First-principles data

formula	symmetry	system	theory	remark	result
decomposition of chemisorbed or physisorbed AlH(CH3)2Cl to surface-bound AlH(CH3)2 and Cl on Al/Sc-terminated Al3Sc(111)	-	-	r2SCAN+rVV10//rev-vdW-DF2	the same calculation in rev-vdW-DF2 missed its lab check; no saddle, as the path falls straight to the products	energy barrier of the proposed pathway from the adsorbed reactant 0.12 eV
ZrGe2	Cmcm	at the r2SCAN equilibrium geometry, lattice constants ordered c < a < b	r2SCAN	-	⟨v_F⟩ 6.41 ×10⁵ m/s
Si-Ge bond-breaking step in wet etching of SiGe (modeled by the Si(GeH3)(OH)2-GeH3 cluster) by liquid water	-	neat H₂O, associative path, 3 added explicit H₂O	r2SCAN-D4/SMD//B3LYP-D4	this method missed its lab check; in ωB97M-V/SMD it lies below a neighboring minimum, so is no barrier from that side	relative Gibbs energy of TS1 (Si-O bond forming and H transfer, 25 °C, separated reactants taken as zero) 56.2 kJ mol⁻¹; Gibbs free energy of TS3 (H transfer) relative to the separated reactants at 25 °C 30.0 kJ mol⁻¹
sapphire (Al2O3)	-	substitutional H impurity at the O site, direction-averaged, q = +1, n_def = 1e20 cm⁻³, carrier-phonon scattering not included	r2SCAN + T-matrix and Boltzmann transport	this method missed its lab check on dopants that give free carriers; the defect's scattering is probably a little low	lattice thermal conductivity at 300 K with defect scattering from force-constant changes only 34.9 W/(m·K)